Calculated properties

We ran r2SCAN+U on triclinic VFeCoO$_5$ [#2] and found that its largest local moment is 3.96 μB, its μ_0M_s is 0.39 T and its energy of the lowest non-ferromagnetic order relative to the ferromagnetic state is -53 meV per magnetic atom.

We ran GGA-PBE on A15 PdV$_3$ and found that its largest local moment is 0.16 μB, its μ_0M_s is 0.00 T, its Fermi-level spin polarization magnitude is 0.0 % and its energy of the lowest non-ferromagnetic order relative to the ferromagnetic state is -1 meV per magnetic atom.

When monoclinic LiCrO$_5$As [#7] is calculated with r2SCAN+U (remark: the magnetic order is undecided), the largest local moment is 1.55 μB, the μ_0M_s is 0.25 T and the energy of the lowest non-ferromagnetic order relative to the ferromagnetic state is -0.1 meV per magnetic atom.

When tetragonal Cr$_2$GdSi$_2$ [#139] is calculated with r2SCAN meta-GGA, the largest local moment is 7.08 μB, the Fermi-level spin polarization magnitude is 25 % and the energy of the lowest non-ferromagnetic order relative to the ferromagnetic state is -229 meV per magnetic atom.